| compound | symmetry | case | method | remark | result |
|---|---|---|---|---|---|
| La3SbAs2 | Immm | - | DFT-r2SCAN | - | lowest optical phonon at the zone centre (negative if imaginary) 77.03 cm⁻¹ |
| VAu4 | I4/mmm | - | DFT-HSE06 | - | formation energy 0.0 eV/atom |
| HfMoS3Te | P3m1 | ε_biax = +1.6% in the (0001) plane, all other strains zero | r2SCAN+rVV10 | - | density of states within about 0.2 eV of the Fermi level 0.319 states/eV per atom; energy relative to the unstrained cell 7.356 meV/atom; mean in-plane stress, positive in tension 3.276 GPa |
| Nb2Pt | I4/mcm | - | HSE12 | without LO-TO splitting | highest zone-center phonon frequency 278 cm-1 |
| AsSeCl | P63mc | - | GAM | - | mean electron effective mass 0.31 m_e |
| SrZn4 | I4/mmm | - | DFT-r2SCAN | - | density of states within about 0.2 eV of the Fermi level 0.340 states/eV per atom; Drude plasma energy (mean over directions) 5.905 eV; Drude plasma energy (in the basal plane) 5.769 eV; Drude plasma energy (along c) 6.168 eV; resistivity times mean free path, ρλ (mean over directions) 13.46 10⁻¹⁶ Ω m²; resistivity times mean free path, ρλ (in the basal plane) 14.09 10⁻¹⁶ Ω m² |
| Hg2Zn3S3Se2 | R3m | - | Stillinger-Weber (force field) | without LO-TO splitting | highest zone-center phonon frequency 448 cm-1 |
| TlMgAlI2Br4 | C2 | - | DFT (LDA) | - | theoretical smallest direct gap 2.604 eV |
| HfSn4S3Se7 | P3m1 | - | PET-OMat-S+D3(BJ) (machine-learned potential) | - | lowest optical phonon at the zone centre (negative if imaginary) 13.25 cm⁻¹ |
| GaScAl2N4 | Cm | - | DFT-HSE06 | - | mean distance from Al to its 6 nearest neighbours 2.074 Å; mean distance from Sc to its 6 nearest neighbours 2.163 Å |
| L12 PtNi3 | Pm-3m | -1% equibiaxial strain in (110) | PBEsol+DMFT | - | theoretical band gap 0.0 eV |
| SrRhNi | Imma | - | DFT-PBEsol | - | bulk modulus 108 GPa |